pyrochlore scandium pyrosilicate (Fd3̄m, cubic)
functional: optB88-vdW
remark: doubtful: it includes the strain energy of another functional's geometry
formation energy per atom: -3.38 eV/atom

Hf₂GeSiO₈ (P4̄m2, tetragonal), biaxially strained by +1.5% in the (001) plane, cell otherwise fixed
functional: mBJ
reciprocal of the direction-averaged inverse hole effective mass: 3.284 m0

C₇H₉NO₂S (P1, triclinic)
functional: HISS
calculated lowest direct band-gap energy E_dir: 5.508 eV

Ge₂Sn₂Se₃Te (Amm2, orthorhombic)
functional: HSE06
calculated VBM–CBM gap: 0.52 eV

Ba2NbO4 (I4/mmm)
functional: SevenNet-0 (machine-learned potential)
lowest zone-center optical phonon frequency (negative if imaginary): 74.77 cm⁻¹

Y₆Cu₄AgAu (I4/mmm, tetragonal)
functional: MACE-MPA-0 (machine-learned potential)
cell volume per atom: 22.2 Å³/atom

TaW₇ (Immm, orthorhombic)
functional: PET-MAD-S 1.6 (machine-learned potential)
formation energy per atom: -0.04 eV/atom

C16H22N2O4S (P1), at 2 GPa
functional: HISS
conduction-band effective mass: 0.93 m0

ZrV2WN2 (I-4m2)
functional: PET-MAD-S 1.6 (machine-learned potential)
bulk modulus K: 250 GPa

Zn₂SbTi₃O₈ (R3̄m, rhombohedral)
functional: r2SCAN
formation energy per atom: -2.27 eV/atom

ZrNi₄Sb (F4̄3m, cubic)
functional: PBEsol
net magnetic moment μ: 0.16 μB per atom

CaSiF6 (R-3), +2% uniaxial strain along [0001], other dimensions held
functional: PBEsol
onset of the high-absorption region (α ≥ 10/μm): 8.800 eV
reflectance R at λ = 589 nm: 2.687 %
refractive index n (λ = 589 nm): 1.392
extinction coefficient at 589 nm: 0.000
refractive index n (λ = 193 nm): 1.479
extinction coefficient at 193 nm: 0.000